DFT results

Mg₂Au₅Zn [Pbam] by DFT (r2SCAN) => nearest-neighbour Au–Zn distance 2.67 Å, nearest-neighbour Mg–Au distance 2.82 Å
Sr₂AgGa₃Sn₄ [P-4m2] by DFT (r2SCAN) => real part of the relative permittivity at 633 nm 3.8, imaginary part of the dielectric function at 633 nm 29